Simulation summary

ordered Mg$_{0.25}$Cd$_{0.5}$Zn$_{0.25}$Te (R3m) by r2SCAN+D4 (remark: doubtful: it includes the strain energy of another functional's geometry) → heat of formation -0.65 eV atom⁻¹
In$_{2}$B$_{2}$O$_{4}$SeS (Cm) by AK13 → CBM effective mass 0.68 mₑ